Simulation summary

| crystal | symmetry | method | R(450 nm) [%] | R(550 nm) [%] | R(633 nm) [%] | R(650 nm) [%] |
|---|---|---|---|---|---|---|
| monoclinic Ca₂Ge₂NNi₂ | C2/m, no. 12 | DFT-r2SCAN | 42 | 47 | 49 | 50 |